According to PBEsol, Nb2CoIr3 (C2/m, monoclinic) (remark: doubtful: the cell and its end members may not have kept one structure) has an energy of mixing from NbCo2 and NbIr2 in the Fd-3m structure of -71.74 meV/atom.